Simulation summary

* MoB (I41/amd): rev-vdW-DF2 density of states within about 0.2 eV of the Fermi level 0.328 states/eV per atom
* tetragonal PbSnBa$_2$O$_6$ (No. 123): r²SCAN+rVV10 (remark: doubtful) density of states within about 0.2 eV of the Fermi level 0.037 states/eV per atom
* monoclinic MoW$_2$Si$_6$ (No. 12), (010) biaxial strain, ε = -0.5%: GGA-PBEsol density of states within about 0.2 eV of the Fermi level 0.083 states/eV per atom, energy relative to the unstrained cell 1.163 meV/atom, mean in-plane stress, positive in tension -2.713 GPa
* tetragonal V$_2$OTeI$_2$ (No. 99), at 2 GPa: r²SCAN+rVV10 density of states within about 0.2 eV of the Fermi level 0.746 states/eV per atom
* trigonal titanium disulfide (No. 164), (0001) biaxial strain, ε = +1.2%: LDA (VWN) (remark: doubtful) density of states within about 0.2 eV of the Fermi level 0.193 states/eV per atom
* rhombohedral WSiC$_2$ (No. 160), ε_[0001] = +1.5%, uniaxial: PBE+SOC density of states within about 0.2 eV of the Fermi level 0.377 states/eV per atom, mean Fermi velocity 3.379 10⁵ m/s
* Y2CoO4 (I4/mmm), at 4 GPa: GGA-PBEsol density of states within about 0.2 eV of the Fermi level 0.367 states/eV per atom, spin polarisation near the Fermi level -62.28 %, largest spin moment on one atom 1.496 μB
* MnNiAsBr (P3m1), at 4 GPa: LDA density of states within about 0.2 eV of the Fermi level 0.473 states/eV per atom, mean Fermi velocity 2.888 10⁵ m/s, spin polarisation near the Fermi level 53.91 %, largest spin moment on one atom 3.564 μB